DFT results

adsorbate-free Co(0001), Br atom (bonded to 3 Co of the surface; one of 3 alike) of reacted SiBr4 (split into BrSi (on Co) and 3 × Br (on Co)), adsorption density 1.19 nm⁻² by r2SCAN ΔSCF on r2SCAN+rVV10 geometries (remark: not checked against measurements; other products may be lower) -> Br 3d5/2 BE shift (after adding the work function of the surface without adsorbates, reference: Br attached to Si in SiBr4 vapor) -2.57 eV, Br 3d5/2 BE shift, initial-state part (adsorbate-free surface WF added, reference: Br bonded to Si in gas-phase SiBr4) 0.28 eV, Br 3d5/2 BE shift due to final-state effects, referenced to Br bound to Si in SiBr4 vapor (WF of the adsorbate-free surface added to the BE) -2.85 eV